Computed values

* SiHCl3 adsorbed on Si-terminated NbSi2(10-12) precovered with 13.7 Si per nm², 1.53 nm² cell: RPBE//rev-vdW-DF2 (remark: the same calculation in rev-vdW-DF2 missed its lab check on clean surfaces; the layer has a lower arrangement that the search missed) adsorption energy E<sub>ads</sub> (negative = bound) 0.34 eV
* indium gallium zinc oxide (InGaZnO<sub>4</sub>) (P2/m), complex of W replacing In and an In vacancy, Ga and Zn ordered in rows, charge +1, spin 1/2, on the In site with 6 O at a mean 2.19 Å and the In site with 6 O at a mean 2.19 Å, about C1 symmetry, nucleus: In with 6 O at 2.07 to 2.47 Å, 4.05 Å from the atom with the most spin: PBEsol on HSE06 geometries indium-115 quadrupole coupling constant eQV_zz/h -229 MHz, site spin magnetisation (Voronoi-cell integration) 0.000 electrons
* (110) surface of silicon with every outermost atom terminated by a single fluorine atom, etch step F2(g) → F (on the site's neighbour Si) + F (on the site's own Si), with the surface's Si-Si parted (the first reaction of F2 near the Si-Si back bond of (*Si)(*SiF)2SiF), cell area 1.25 nm²: r²SCAN+rVV10 scissile F–F bond length in the transition-state geometry 1.46 Å
* corundum-type gallia, Zn replacing Ga, 1 × 10^20 defects per cm^3, each with charge +1 and 2 unpaired electrons, no scattering by free carriers, mean over crystal directions: PBEsol (partly with r²SCAN force constants) + T-matrix and Boltzmann transport (remark: the same calculation in r2SCAN missed its lab check on dopants that give free carriers; leaves out scattering by the defect's spin or reorientation; the change in the bonds probably reaches beyond the atoms calculated; sensitive to a small gap between the defect's levels) phonon thermal conductivity at 300 K with the defect's mass mismatch but unchanged force constants 15.2 W m⁻¹ K⁻¹
* surface reaction SiHCl<sub>3</sub>_ad → SiCl<sub>3</sub>_ad + H_ad on Si-terminated MoSi<sub>2</sub>(112) (tetragonal phase) in the presence of 8.1 coadsorbed Cl per nm², supercell area of 1.24 nm²: RPBE//rev-vdW-DF2 (remark: the layer has a lower arrangement that the search missed; the surface itself rearranges; the layer rearranges into a higher form than its reference, and a lower one may exist; may include a further rebuilding of the surface) apparent activation barrier, referenced to the gas-phase reactant 3.63 eV
* *SiBrI<sub>3</sub> → *SiI<sub>3</sub> + *Br on Mo<sub>5</sub>Si<sub>3</sub>(110) (Si-terminated): RPBE//rev-vdW-DF2 activation energy from the adsorbed reactant 0.49 eV, apparent activation barrier, referenced to the gas-phase reactant -0.19 eV
* C on O's site with added H near the interface of amorphous SiO2 on amorphous InGaZnO4, 4.0 Å into the amorphous InGaZnO4 from interface 1: HSE06 (remark: one site in one model; includes a wider rearrangement of the stack; an unsure charge correction; the passivant doesn't stay bonded at the defect; not checked against measurements) reaction energy for defect passivation using H<sub>2</sub> molecules as source or sink of atoms, Fermi level at the middle of the amorphous InGaZnO<sub>4</sub> band gap (exothermic negative) -1.94 eV
* H-passivated GaN(0001), reaction AlCH3(g) + H* → AlH(CH3)* (insertion in a surface bond) at a surface Ga atom, three out of four top-layer atoms carry H, 1.05 nm² simulation cell: transition-state theory on rev-vdW-DF2//r²SCAN+rVV10 (remark: not checked against measurements; a higher saddle may lie on the way; a lower path may exist) log10(rate/s⁻¹) per free site from the gas at 1 Torr, 900 °C 1.4, log10(rate/s⁻¹) per free site from the gas at 1 Torr, 1100 °C 1.5, base-10 logarithm of the rate constant (s⁻¹) at 700 °C, with the adsorbed state as the initial state -0.5, base-10 logarithm of the rate constant (s⁻¹) at 900 °C, with the adsorbed state as the initial state 1.9, base-10 logarithm of the rate constant (s⁻¹) at 1100 °C, with the adsorbed state as the initial state 3.5
* dissociation of [Zn(CH<sub>2</sub>N<sub>5</sub>)<sub>2</sub>(H<sub>2</sub>O)<sub>4</sub>] into [Zn(CH<sub>2</sub>N<sub>5</sub>)<sub>2</sub>(OH)(H<sub>2</sub>O)]⁻, H⁺ and 2 H<sub>2</sub>O in water, ligand, in any protonation state: 5-aminotetrazolate: PBE0-D3(BJ)/SMD//B3LYP-D4 with 12 explicit outer waters (remark: the same calculation in ωB97M-V/SMD missed its lab check; the method's mean absolute error on like measurements is 2.2 log units) acidity constant pK_a at 25 °C 4.7
* one F atom replacing one O atom in amorphous In-Ga-Zn oxide (In:Ga:Zn atomic ratio 1:3:2), at an O site with original Ga–O bond lengths of 1.85, 1.87 and 1.89 Å: HISS (remark: a learned potential made the glass; not checked against measurements; one site in one model; one of its charges may have a lower form; the ion has left its site, so it's more like an interstitial near a neutral vacancy) (+1/-1) level's depth below the conduction band minimum 0.06 eV
* quartz (silicon dioxide) (P3<sub>2</sub>21), complex of Al replacing Si and an interstitial Na atom, charge +1, spin 1/2, about C1 symmetry, nucleus: Al with 4 O at 1.68 to 1.81 Å, part of the defect, 1.81 Å from the atom with the most spin: HSE06 (remark: HSE06, which gave the structure, may spread the hole too far; the isotropic part lacks core polarization) isotropic ²⁷Al HFCC -28.4 MHz, ²⁷Al anisotropic hyperfine constant b (A∥ = a + 2b) 0.68 MHz
* diamond-cubic Ge (Fd-3m), interstitial F next to interstitial O, at the measured lattice, charge +1, Cs symmetry: RPBE average O–Ge bond length (2 bonds of the defect O, 64-site supercell, single k-point) 1.823 Å, length of the shortest F–Ge bond at the defect center in a supercell of 64 lattice sites with single-k-point sampling 1.938 Å
* bare Cu(100), ordered monolayer of the phosphonic acid C12H24F3O3P (R-PO(OH)2 → RPO3H* + ½ H2, R = 12,12,12-trifluorododecyl), 3.94 molecules per nm², 1 per cell: rev-vdW-DF2 n(gauche) for the tail bonds 0 per cell, average number of molecule–surface bonds 3 per molecule, average O(molecule)–Cu(surface) bond distance 2.12 Å
* short-circuited capacitor of tetragonal P4mm PbZr<sub>0.5</sub>Ti<sub>0.5</sub>O<sub>3</sub>(001) with Ir-terminated IrAl(001) electrodes, 16 cation planes thick, ending in (Zr,Ti)O2 below and PbO above, ordered alloy, CsCl-type IrAl strained to fit the film, abrupt single-domain model, at the top electrode: LDA on r²SCAN+rVV10 geometries (remark: the same calculation in r2SCAN+rVV10 missed its lab check; the electrode is strained by up to 5.7%; sensitive to the k-mesh; carriers spilled into the film in r2SCAN+rVV10, so barriers and fields reflect a pinned band edge, not the interface; includes any change in the interface's bonding) change in electron barrier height on polarisation reversal (pointing away from the electrode minus towards it) 0.21 eV
* amorphous In-Ga oxide (In:Ga = 1:5), O atom (bonded to 3 Ga; 3.98 Å from the defect) at interstitial H (charge -1; as a hydroxyl; nearest metals Ga at 2.2 Å, Ga at 2.3 Å, In at 2.7 Å, Ga at 3.3 Å and Ga at 3.6 Å): r²SCAN (remark: such values missed their lab check; a learned potential made the glass; the structure isn't a minimum in HSE06; it may ionize in a larger cell; metals trap two of the electrons, and in HSE06 such forms are almost never as stable as charge +1) ¹⁷O quadrupolar coupling constant C_Q 5.21 MHz, asymmetry η<sub>Q</sub> of the quadrupole coupling tensor 0.18
* reaction Ni(CH3CH(CH2)CH3)Cl* + H* → NiCl* + CH3CH(CH3)CH3* on Al-terminated NiAl(100): rev-vdW-DF2 (remark: this method puts whole depositions too far uphill) surface reaction energy ΔE, each adsorbate in its own cell 0.34 eV
* a-GaZnO (Ga:Zn = 5:1), O atom (bonded to 2 Ga and 1 Zn; 3.31 Å from the defect) at an O vacancy (charge 0; the missing O was bonded to 3 Ga; nearest metals Ga at 1.5 Å, Ga at 1.5 Å, Ga at 2.4 Å, Ga at 2.9 Å and Ga at 3.3 Å): r²SCAN (remark: such values missed their lab check; a learned potential made the glass) ¹⁷O quadrupolar coupling constant C_Q 4.69 MHz, asymmetry η<sub>Q</sub> of the quadrupole coupling tensor 0.76
* tetragonal (P42/nmc) ZrO2 with Sc on 3.12% of the cation sites and H on 1.56% of the anion sites, stress-free, one quasi-random Zr31ScO63H cell: r²SCAN+rVV10 effective coordination of H atoms 2.8, d<sub>mean</sub>(H), bond length 2.160 Å
* TiAl3 (I4/mmm), Ar migration by the interstitial mechanism, at rest Ar takes a site of Al and pushes that atom out, at the highest saddle for diffusion in three dimensions, Ar next to 3 Al and 2 Ti, host Al displaced off the lattice sites: r²SCAN lower Ar vibrational frequency ħω normal to the jump path in a rigid host lattice 34 meV, higher Ar vibrational frequency ħω normal to the jump path in a rigid host lattice 40 meV
* ferroelectric Pca2_1 Hf<sub>0.5</sub>Zr<sub>0.5</sub>O<sub>2</sub>(001) film sandwiched between Ti-terminated TiN(111) electrodes under short-circuit conditions, 8 cation planes thick, ordered alloy, rock-salt TiN strained to fit the film, single domain, polarization counted from cubic fluorite, with Si in place of all the outermost cations at its top interface, polarized toward the top interface, at the interface that the polarization points toward: r²SCAN+rVV10 (remark: not checked against measurements; an interface reacted; the film reconstructed here) height of the first electrode layer above the film's outermost cations 2.26 Å, buckling of the interfacial electrode plane 0.25 Å, Bader charge summed over the near half of the electrode, per interface area 8.89 e/nm², avg. Bader charge, outermost film O -1.45 e, largest outward offset of the film's O from its terminal cation layer 1.23 Å
* RuSi (Pm-3m), Sn on Si's site: r²SCAN (remark: not checked against measurements) Sn impurity formation energy, referenced to bulk Sn and bulk Si 2.22 eV
* β-trisilicon tetranitride, Ir replacing Si, charge 0, spin 1/2, about Cs symmetry, nucleus: Ir with 5 N at 1.86 to 2.49 Å, part of the defect and with the most spin: DD-PBE0 on HSE06 geometries site spin magnetisation (Voronoi-cell integration) 0.571 electrons
* V_As close to the interface of Al<sub>2</sub>O<sub>3</sub> and As-terminated In<sub>0.5</sub>Ga<sub>0.5</sub>As(001), depth 1.1 Å in the In<sub>0.5</sub>Ga<sub>0.5</sub>As, upper As-terminated (001) face against Al<sub>2</sub>O<sub>3</sub>, interface 1: HSE06 (remark: one site in one model; this method missed its lab check) thermodynamic charge transition level ε(+3/+1) referenced to the In<sub>0.5</sub>Ga<sub>0.5</sub>As valence band maximum 0.17 eV
* SiH2Cl adsorbed on Si-terminated CoSi2(111) precovered with 2.7 Me-amd per nm², 1.49 nm² cell, Me-amd: N,N'-dimethylacetamidinate: r²SCAN+rVV10//rev-vdW-DF2 (remark: the same calculation in rev-vdW-DF2 missed its lab check on clean surfaces; the layer has a lower arrangement that the search missed) formation energy (gas-phase references: SiH<sub>4</sub>, HCl, H<sub>2</sub>) -2.24 eV
* amorphous Ta2O5 with 4.7 OH per nm², O atom (in C7H12HfNO; bonded to H and Hf, and to Ta of the surface) of the adsorbed product of the step O-Hf(C5H5)(NMe2)2* + H2O → O-Hf(C5H5)(NMe2)(OH)* + HNMe2 (earlier: HfCp(NMe2)3 binds at O-H and loses NMe2 as HNMe2), coverage 0.79 per nm²: PBEsol ΔSCF on r²SCAN+rVV10 geometries (remark: its lab check passed, but had no case like this; one small patch, and a learned potential made the glass; the surface is metastable, as it has a lower form; the product may have lower forms) O 1s BE (vs. E<sub>vac</sub> of the adsorbate-free surface, one-point calibration to experiment) 536.77 eV, XPS chemical shift of O 1s from the substrate component 1.43 eV
* Si2ON2 (Cmc21), interstitial Al: r²SCAN with HSE06 band edges (remark: a lower state may be missing; the guest may have taken a host atom's site; the host's gap may be too narrow) (+1/0) level relative to the valence band maximum 3.77 eV, (+1/0) level's depth below the conduction band minimum 2.84 eV
* the transition state of the gas-phase protolysis Ta(OH)Br4 + H2O → Ta(OH)2Br3 + HBr, singlet path: ωB97X-D3(BJ) unsigned imaginary frequency ν<sub>i</sub> 498 cm-1, net Hirshfeld charge on the first reactant moiety 0.01 e
* ferroelectric Pca2_1 ZrO<sub>2</sub>(001) film sandwiched between Zr(0001) electrodes under short-circuit conditions, 8 cation layers, hexagonal close-packed Zr strained into lattice match with the film, sharp-interface monodomain model, P relative to Fm-3m fluorite: LDA on r²SCAN+rVV10 geometries (remark: the same calculation in r2SCAN+rVV10 missed its lab check; the electrode is strained by up to 6.2%; an electrode reconstructed; includes any change in the interface's bonding) change in electron barrier height on polarisation reversal (pointing away from the electrode minus towards it) 0.13 eV
* ZrC (Fm-3m), Pd migration by the vacancy mechanism, on Zr's site, paired with a vacancy of Zr: r²SCAN Bader charge on Pd in the most stable configuration -0.13 e, local magnetic moment on Pd in the most stable configuration 0 Bohr magnetons, relaxation volume Ω<sub>rel</sub> of the lowest-energy state -6.3 Å³, shortest Pd–C interatomic distance in the most stable configuration 2.25 Å
* DEZ/RuO<sub>2</sub>(110) (clean surface), coverage 0.85 × 10¹⁴ cm⁻², molecular state: r²SCAN+rVV10 (remark: the slab's magnetism is unchecked; the slab's magnetism is probably much exaggerated; at best metastable, as a reacted form is lower in r2SCAN+rVV10) sum of the net atomic Bader charges over the adsorbate 0.35 e, change in surface work function due to the adsorbate -0.64 eV, adsorbate spin magnetic moment from Hirshfeld partitioning (absolute value) 0.02 Bohr magnetons
* gas-phase reaction Hf(vinyl)(OMe)3 → Hf(OMe)3 + vinyl: PBE0-D3(BJ) (remark: not checked against measurements) entropy of reaction at 298 K and 1 bar 180 J/(mol K)
* homogeneous gas-phase silylation step VCl<sub>4</sub> + SiHCl<sub>3</sub> → V(SiCl<sub>3</sub>)Cl<sub>3</sub> + HCl: transition-state theory with Eckart tunneling on r²SCAN-D4//ωB97X-D3(BJ) (remark: not checked against measurements; spin-contaminated) base-10 logarithm of the limiting high-pressure rate constant k<sub>∞</sub> in cm³ molecule⁻¹ s⁻¹ at 100 °C -38.0, base-10 logarithm of the limiting high-pressure rate constant k<sub>∞</sub> in cm³ molecule⁻¹ s⁻¹ at 200 °C -33.0, base-10 logarithm of the limiting high-pressure rate constant k<sub>∞</sub> in cm³ molecule⁻¹ s⁻¹ at 300 °C -29.7, base-10 logarithm of the limiting high-pressure rate constant k<sub>∞</sub> in cm³ molecule⁻¹ s⁻¹ at 400 °C -27.3